Calculated properties

| formula | space group | system | method | remark | result |
|---|---|---|---|---|---|
| AgZn<sub>2</sub>GaS<sub>4</sub> | I-42m | - | PET-OMat-S (machine-learned potential) | - | volume 21.1 Å³ per atom |
| Hf2VMo2 | R-3m | - | hybrid DFT (HSE06) | - | lowest optical phonon at the zone centre (negative if imaginary) 114.4 cm⁻¹ |
| BaCd<sub>2</sub>S<sub>3</sub> | Immm | - | HSEsol | without LO-TO splitting | top optical phonon 269 cm⁻¹ |
| AlAsGeSe | P3m1 | - | MACE-MPA-0+D3(BJ) (machine-learned potential) | - | lowest optical phonon at the zone centre (negative if imaginary) 52.03 cm⁻¹ |
| Ba2V2Se2OF2 | I4/mmm | - | DFT (r2SCAN) | not the ground state; without LO-TO splitting | top optical phonon 353 cm⁻¹ |
| MgHfRuRh | F-43m | - | DFT (LDA) | - | density of states within about 0.2 eV of the Fermi level 0.544 states/eV per atom; mean Fermi velocity 5.550 10⁵ m/s |
| Al<sub>2</sub>Ga<sub>2</sub>GeSb<sub>2</sub>Te | C2 | - | r²SCAN+D3(BJ) | - | energy of formation -0.22 eV per atom |
| In<sub>2</sub>Ga<sub>2</sub>AlAs<sub>5</sub> | I-4m2 | -1.6% equibiaxial strain in (001) | hybrid DFT (HSE06) | without LO-TO splitting | top optical phonon 380 cm⁻¹ |
| AuScS<sub>2</sub> | R-3m | - | DFT (r2SCAN) | doubtful | mean electron mass 0.41 electron masses |
| AlTe | R3m | under 4 GPa pressure | MN15-L | - | calculated smallest direct gap 2.547 eV |
| In<sub>5</sub>N<sub>2</sub>AsSb<sub>2</sub> | Cm | - | SCAN+rVV10 | doubtful: it includes the strain energy of another functional's geometry | energy of formation 0.01 eV per atom |
| Li<sub>2</sub>Be<sub>2</sub>PBi | P4mm | - | AK13 | - | hole mass (harmonic mean over directions) 0.289 m_e |
| CaEu<sub>2</sub>Zn<sub>2</sub>Ga | I4mm | - | PET-OMat-S (machine-learned potential) | - | volume 25.9 Å³ per atom |
| InTiZnGa | Pmmm | - | hybrid DFT (HSE06) | - | bulk modulus 101 GPa |
| CaAuZn<sub>3</sub> | I4mm | - | DFT-PBEsol | - | volume 18.8 Å³ per atom |
| RuIr | P4/nmm | fixed RuNi cell | revTPSS | - | density of states within about 0.2 eV of the Fermi level 0.736 states/eV per atom; mean Fermi velocity 7.416 10⁵ m/s |
| Ti<sub>5</sub>Zn | P4/mmm | - | DFT (r2SCAN) | - | resistivity from phonons at 300 K (in the basal plane) 70.61 μΩ cm; resistivity from phonons at 300 K (along c) 102.3 μΩ cm; electron-phonon coupling constant λ 1.143; electrons' mean free path at 300 K 1.547 nm |
| IrCo | Fddd | - | HISS | - | density of states within about 0.4 eV of the Fermi level 0.365 states/eV per atom; spin polarisation near the Fermi level 35.02 %; largest spin moment on one atom 2.320 μB |
| VTaC | P2<sub>1</sub>/m | - | DFT (r2SCAN) | - | resistivity at 300 K 23.8 μΩ cm |
| Au<sub>2</sub>PdInSb | P3m1 | - | PET-OMat-S (machine-learned potential) | without LO-TO splitting | top optical phonon 147 cm⁻¹ |
| Ti2Pt2TlSb | I-42d | - | hybrid DFT (HSE06) | - | calculated smallest direct gap 1.157 eV |
| In<sub>5</sub>P<sub>2</sub>As<sub>3</sub> | I-4m2 | - | PET-OMAD-S (machine-learned potential) | - | shear modulus (Hill average) 26.85 GPa; Young's modulus (Hill average) 69.60 GPa; elastic constant C11 99.62 GPa; elastic constant C12 25.56 GPa; elastic constant C13 45.63 GPa; elastic constant C33 79.49 GPa |
| Cs<sub>2</sub>HOCl | P2<sub>1</sub>/m | - | DFT (LDA) | - | mean electronic relative permittivity 2.658; long-wavelength refractive index (mean over directions) 1.630 |
| LaRuGe2 | R-3m | - | PET-OMat-S (machine-learned potential) | - | lowest optical phonon at the zone centre (negative if imaginary) 117.2 cm⁻¹ |